Calculated properties

* Cs2PbCl2Br2 [I4/mmm]: PBEsol calculated Eg 2.35 eV
* Rh3In3Ga [R-3m]: WC (remark: doubtful: it includes the strain energy of another functional's geometry) enthalpy of formation -0.36 eV atom⁻¹
* Nb3B4 [Immm, orthorhombic], (010) surface, t_film = 8.2 Å: r2SCAN electronic DOS in a window of about ±0.2 eV centered on the Fermi energy 0.494 states/eV per atom
* MnAg4Pt4 [Cm, monoclinic]: PBEsol average bond length from Pt to its 12 closest atoms 2.795 Å, average bond length from Ag to its 12 closest atoms 2.805 Å
* SrGa5 [P6/mmm, hexagonal], (11-20) surface, t_film = 11.4 Å: HSE06 (remark: doubtful: it includes the strain energy of another functional's geometry) surface energy σ 0.67 J m-2
* Mg3Y3Zn2Al, (10-10) thin film, approximately 13 Å thick, indexed in the ordered unit cell, with Gd on the outermost Y sites: PBEsol (remark: doubtful: the cells may differ in a second way, such as a distortion that only some of them made, so their differences needn't come from the stated change) work function 3.50 eV
* Ta3V8Au [P3m1, trigonal], neutral Ta vacancy defect (next to 4 Ta and 12 V), 36-atom simulation cell: HSE12s electronic DOS in a window of about ±0.4 eV centered on the Fermi energy 0.778 states/eV per atom
* Cu2SnTe3 [Cm, monoclinic]: r2SCAN electronic DOS in a window of about ±0.4 eV centered on the Fermi energy 0.173 states/eV per atom